DFT results

At the HSE06 on r2SCAN geometries level, 3C-SiC (F-43m) containing 1.8×10²¹ cm⁻³ of substitutional Bi_C (3.7% of the C sublattice) (periodic array of neutral dopants, at the undoped r2SCAN lattice, no spin-orbit coupling) (remark: this method missed its lab check) shows an optical effective mass for the same electron doping modeled by a rigid Fermi-level shift in the undoped host of 0.371 mₑ and an unscreened plasmon energy of the undoped host at matched electron density in the rigid-band approximation (RBA) of 2.58 eV.
At the TASK on r2SCAN+rVV10 geometries level, arsenic-doped 2H-WSe2 (P63/mmc) at a doping level of 6.7×10²⁰ atoms/cm³ (2.08% Se-site substitution) (bulk layered crystal, periodic array of neutral dopants, at the undoped r2SCAN+rVV10 lattice, no spin-orbit coupling) (remark: the same calculation in HSE06 missed its lab check; the sampled k-points may miss some valleys) shows an optical effective mass m*_opt of the dopant-free host with as many holes and a uniform neutralizing background of 0.817 mₑ and a bare plasma energy of the undoped host with the same number of holes in jellium of 1.06 eV.
At the TASK on r2SCAN geometries level, Si3Ge (P-4m2) with Al on 3.12% of the Ge sites (3.8×10²⁰ cm⁻³) (ordered alloy, periodic array of neutral dopants, at the undoped r2SCAN lattice, no spin-orbit coupling) (remark: the same calculation in HSE06 missed its lab check) shows a conductivity effective mass of the undoped host with the same number of holes in the rigid-band model of 0.295 mₑ and an unscreened plasmon energy of the undoped host at matched hole density in the rigid-band approximation (RBA) of 1.33 eV.
According to LAK on r2SCAN geometries, Si3Ge (P-4m2) with Bi on 0.694% of the Si sites (2.5×10²⁰ cm⁻³) (ordered alloy, periodic array of neutral dopants, site beside 2 Si and 2 Ge, at the undoped r2SCAN lattice, site symmetry mm2, no spin-orbit coupling) (remark: the same calculation in HSE06 missed its lab check; another form is close in energy, and other methods may prefer it) has an optical effective mass for the same electron doping modeled by a rigid Fermi-level shift in the undoped host of 0.450 mₑ and an unscreened plasmon energy of the undoped host at matched electron density in the rigid-band approximation (RBA) of 0.877 eV.
According to HSE06 on r2SCAN geometries, P-4m2 Si3Ge with 7.5×10²⁰ B atoms/cm³ occupying 2.08% of the Si positions (ordered alloy, periodic array of neutral dopants, site beside 4 Si, at the undoped r2SCAN lattice, site symmetry -42m, no spin-orbit coupling) (remark: this method missed its lab check; another form is close in energy, and other methods may prefer it) has a conductivity effective mass of the undoped host with the same number of holes in the rigid-band model of 0.348 mₑ and an unscreened plasmon energy of the undoped host at matched hole density in the rigid-band approximation (RBA) of 1.73 eV.
At the LAK on r2SCAN+rVV10 geometries level, arsenic-doped 2H-MoS2 (P63/mmc) at a doping level of 7.7×10²⁰ atoms/cm³ (2.08% S-site substitution) (bulk layered crystal, periodic array of neutral dopants, at the undoped r2SCAN+rVV10 lattice, no spin-orbit coupling) (remark: the same calculation in HSE06 missed its lab check) shows a conductivity effective mass of the undoped host with the same number of holes in the rigid-band model of 0.853 mₑ and an unscreened plasmon energy of the undoped host at matched hole density in the rigid-band approximation (RBA) of 1.11 eV.
At the r2SCAN on r2SCAN+rVV10 geometries level, rhenium-doped 2H-MoSe2 (P63/mmc) at a doping level of 3.2×10²⁰ atoms/cm³ (2% Mo-site substitution) (bulk layered crystal, periodic array of neutral dopants, at the undoped r2SCAN+rVV10 lattice, no spin-orbit coupling) (remark: the same calculation in HSE06 missed its lab check; the sampled k-points may miss some valleys) shows an electron optical effective mass (undoped host, same electron concentration, jellium background) of 0.636 mₑ and a Drude plasma frequency of the pristine host with the same electron concentration and a uniform compensating background of 0.837 eV.
According to HSE06 on r2SCAN geometries, Sb-substituted 4H-SiC (P63mc, 2.78% of C atoms replaced, dopant density 1.3×10²¹ cm⁻³) (periodic array of neutral dopants, site beside 4 Si (hexagonal), at the undoped r2SCAN lattice, site symmetry 3m, no spin-orbit coupling) (remark: this method missed its lab check; another form is close in energy, and other methods may prefer it) has an optical effective mass for the same electron doping modeled by a rigid Fermi-level shift in the undoped host of 0.433 mₑ and an unscreened plasmon energy of the undoped host at matched electron density in the rigid-band approximation (RBA) of 2.07 eV.
According to r2SCAN on r2SCAN+rVV10 geometries, the 2H polytype of WSe2 (P63/mmc) with arsenic replacing 6.25% of the selenium (2.0×10²¹ dopant atoms per cm³) (bulk layered crystal, periodic array of neutral dopants, at the undoped r2SCAN+rVV10 lattice, no spin-orbit coupling) (remark: the same calculation in HSE06 missed its lab check; the sampled k-points may miss some valleys) has an optical effective mass m*_opt of the dopant-free host with as many holes and a uniform neutralizing background of 0.911 mₑ and a bare plasma energy of the undoped host with the same number of holes in jellium of 1.75 eV.
At the LAK on r2SCAN geometries level, SiGe:P (F-43m, N_P = 2.2×10²⁰ cm⁻³, 0.926% of Si sites) (ordered alloy, periodic array of neutral dopants, at the undoped r2SCAN lattice, no spin-orbit coupling) (remark: the same calculation in HSE06 missed its lab check) shows an optical effective mass for the same electron doping modeled by a rigid Fermi-level shift in the undoped host of 0.319 mₑ and an unscreened plasmon energy of the undoped host at matched electron density in the rigid-band approximation (RBA) of 0.968 eV.
According to HSE06 on r2SCAN geometries, Si3Ge (P-4m2) with B on 4.17% of the Si sites (1.5×10²¹ cm⁻³) (ordered alloy, periodic array of neutral dopants, site beside 4 Si, at the undoped r2SCAN lattice, site symmetry -42m, no spin-orbit coupling) (remark: this method missed its lab check; another form is close in energy, and other methods may prefer it) has a conductivity effective mass of the undoped host with the same number of holes in the rigid-band model of 0.375 mₑ and an unscreened plasmon energy of the undoped host at matched hole density in the rigid-band approximation (RBA) of 2.36 eV.
According to r2SCAN meta-GGA, SiGe:Al (F-43m, N_Al = 2.2×10²⁰ cm⁻³, 0.926% of Si sites) (ordered alloy, periodic array of neutral dopants, at the undoped r2SCAN lattice, no spin-orbit coupling) (remark: the same calculation in HSE06 missed its lab check) has a conductivity effective mass of the undoped host with the same number of holes in the rigid-band model of 0.288 mₑ and an unscreened plasmon energy of the undoped host at matched hole density in the rigid-band approximation (RBA) of 1.02 eV.
According to HSE06 on r2SCAN geometries, SiGe (F-43m) with Tl replacing 3.12% of the Ge atoms (7.3×10²⁰ cm⁻³) (long-range-ordered alloy, regularly spaced neutral dopants, constrained to the pristine r2SCAN cell, no SO coupling) (remark: this method missed its lab check) has a conductivity effective mass of the undoped host with the same number of holes in the rigid-band model of 0.323 mₑ and an unscreened plasmon energy of the undoped host at matched hole density in the rigid-band approximation (RBA) of 1.77 eV.
At the LAK on r2SCAN+rVV10 geometries level, 2H-WSe2 (P63/mmc) with Nb on 2% of the W sites (3.2×10²⁰ cm⁻³) (bulk layered crystal, periodic array of neutral dopants, at the undoped r2SCAN+rVV10 lattice, no spin-orbit coupling) (remark: the same calculation in HSE06 missed its lab check) shows a conductivity effective mass of the undoped host with the same number of holes in the rigid-band model of 0.827 mₑ and an unscreened plasmon energy of the undoped host at matched hole density in the rigid-band approximation (RBA) of 0.733 eV.
According to HSE06 on r2SCAN+rVV10 geometries, 2H-MoS2 (P63/mmc) with P on 6.25% of the S sites (2.3×10²¹ cm⁻³) (bulk layered crystal, periodic array of neutral dopants, at the undoped r2SCAN+rVV10 lattice, no spin-orbit coupling) (remark: this method missed its lab check) has a conductivity effective mass of the undoped host with the same number of holes in the rigid-band model of 0.880 mₑ and an unscreened plasmon energy of the undoped host at matched hole density in the rigid-band approximation (RBA) of 1.90 eV.
At the r2SCAN meta-GGA level, B-substituted 4H-SiC (P63mc, 2.08% of Si atoms replaced, dopant density 1.0×10²¹ cm⁻³) (periodic array of neutral dopants, site beside 4 C (hexagonal), at the undoped r2SCAN lattice, site symmetry 3m, no spin-orbit coupling) (remark: the same calculation in HSE06 missed its lab check; another form is close in energy, and other methods may prefer it) shows a conductivity effective mass of the undoped host with the same number of holes in the rigid-band model of 1.08 mₑ and an unscreened plasmon energy of the undoped host at matched hole density in the rigid-band approximation (RBA) of 1.13 eV.